1. IGZO (#10), Co_Ga center, row-ordered Ga/Zn, charge state -1, S = 3/2, approximate Cs symmetry: HSE06 hybrid DFT net unpaired spin on all cobalt atoms combined 2.74 electrons, net unpaired spin on all gallium atoms combined 0.01 electrons, net unpaired spin on all indium atoms combined 0.00 electrons, net unpaired spin on all oxygen atoms combined 0.24 electrons, net unpaired spin on all zinc atoms combined 0.01 electrons
2. diamond-cubic germanium, Co_Ge center, expt. lattice, charge state 0, total spin 1/2, point group ≈ C3v: DD-PBE0 on HSE06 geometries (remark: may be spin-contaminated) net unpaired spin on all cobalt atoms combined 1.42 electrons, net unpaired spin on all germanium atoms combined -0.42 electrons